Calculated properties

a-InGaZnO<sub>4</sub>, O atom (bonded to 2 In and 1 Ga at 1.92 to 2.12 Å), quenched, defect-free, sample ID 6 by DFT (r2SCAN) (remark: such values missed their lab check; a learned potential made the glass) -> ¹⁷O quadrupole coupling C_Q (eQV_zz/h) 5.34 MHz, quadrupole asymmetry parameter η 0.13